Computed values

At the r2SCAN+rVV10 level, Cs3Gd2Cl9 (P-3m1) (remark: the crystal is unstable) shows a hydrolysis energy (forming HCl) of -0.23 eV per H₂O.
According to r²SCAN, V2SBr4 (C2/c) (bands: r2scan) has a frontier d-electron bandwidth W of 1.16 eV, a magnitude of the largest tight-binding hopping matrix element of the frontier d bands of 0.182 eV, a dimensionality of the network of ions linked by large transfer integrals of 3 and a variation in orbital energy among the frontier d orbitals of 0.15 eV.
At the HSEsol level, CsAlTeS (Cc) shows an E_form of -1.2 eV/atom.
According to r2SCAN+U, spinel LiFeCr4O8 has an E_form of -2.3 eV/atom.